orthorhombic PdAu3In (Cmcm) by derived from our DFT code (r²SCAN) and from the RPA on formation and cohesion (on r²SCAN's orbitals) => absolute deviation of the functional's formation energy E_f from the RPA value 0.019 eV atom⁻¹
L12 TiPt3 (Pm-3m) by derived from ABINIT (r²SCAN) and from the RPA on formation and cohesion (on r²SCAN's orbitals) => absolute deviation of the functional's formation energy E_f from the RPA value 0.037 eV atom⁻¹
tetragonal MgC2 (P42/mnm) by derived from our DFT code (r²SCAN) and from the RPA on formation and cohesion (on r²SCAN's orbitals) => absolute deviation of the functional's formation energy E_f from the RPA value 0.13 eV atom⁻¹
Ca2Ga2O5 (Ima2) by derived from our DFT code (r²SCAN) and from the RPA on formation and cohesion (on r²SCAN's orbitals) => absolute deviation of the functional's formation energy E_f from the RPA value 0.037 eV atom⁻¹